Calculated properties

At the r²SCAN+rVV10 level, CsCoTi2O6 [Immm] shows a theoretical density of 4.57 g/cm^3, a ΔE vs. competing phases of 60 meV atom⁻¹ and a cohesive energy (E_coh) of 5.92 eV atom⁻¹.
At the HSE06 level, orthorhombic K₂BaMgAs₂ [Pmc2₁] shows a computed smallest direct gap of 1.14 eV.
According to a calculation of masses (PBEsol's bands fitted to HSE06's, with spin-orbit coupling), orthorhombic Ag₂CdTeI₂ [Imm2] (carriers: electrons) has a HSE06 conduction-band effective mass in the light-mass direction of 0.17 m_e, a me* (HSE06, heaviest direction) of 0.19 m_e, an n-type DOS effective mass md* at the HSE06 level of 0.17 m_e, an assured HSE06 electron DOS effective mass of 0.17 m_e, an n-type Fermi surface complexity factor Nv*K* from HSE06 of 0.9 and an assured electron complexity factor (HSE06) of 0.9.
According to r²SCAN+rVV10, monoclinic Hg₃Ga₂Te₅Br₂ [C2] has a theoretical density of 6.32 g/cm^3, a ΔE vs. competing phases of 34 meV atom⁻¹ and a cohesive energy (E_coh) of 2.36 eV atom⁻¹.
At the r2SCAN level, hexagonal TiRuB [P6̄2m] shows a signed spin polarisation of the current (majority +, minority −) of 0.0 %.
According to HSE06, tetragonal Sr₂PmAlO₅ [P4mm] (remark: 4f levels left out) has a computed smallest direct gap of 4.93 eV.
At the r²SCAN+rVV10 level, Na3TlSe [I4/mmm] shows a theoretical density of 4.46 g/cm^3, a ΔE vs. competing phases of 60 meV atom⁻¹, a cohesive energy (E_coh) of 2.45 eV atom⁻¹ and a DOS at the Fermi level of 0.13 per eV per atom.
At the PBEsol level, cubic ErS [Fm3̄m] shows a fully quasi-harmonic average linear thermal expansivity at 300 K using the PBEsol functional of 11.5 ppm/°C and a PBEsol thermal expansion mode cancellation ratio −α_neg/α_pos at 300 K of 0.0 %.
At the r2SCAN level, tetragonal ScMgSn [I4/mmm] shows a ρph(300 K) along the best-conducting direction (r2SCAN) of 17.97 μΩ cm, a resistivity anisotropy ρ_max/ρ_min (r2SCAN) of 2.36, a Ziman resistivity ρe-ph at T = 77 K (r²SCAN) of 3.17 μΩ cm, a r2SCAN relative temperature coefficient of the electron-phonon resistivity, d(ln ρ)/dT, at 300 K of 0.367 % per K, a τ_Drude (300 K, r2SCAN) of 24.7 fs and an unscreened plasma frequency ωp from the r²SCAN functional of 2.98 eV.
According to PBEsol, LiPd4InSi [P4/mmm] has a computed energy gap of 0.00 eV.
At the r2SCAN level, tetragonal ZrGa₃SiTe [P4/nmm] shows a solar absorptivity of a planar surface of 28 %, a plasmonic FOM (−Re ε/Im ε) at 633 nm of 0.36, a R at 633 nm of 69 %, a light transmittance τv of a layer of thickness 10 nm under daylight illumination of 14 % and an absolute reflectance anisotropy between polarizations at 633 nm of 4 points.
At the r2SCAN level, Al4SiC4 [P63mc] shows a G of 136 GPa and a modulus of elasticity in tension of 325 GPa.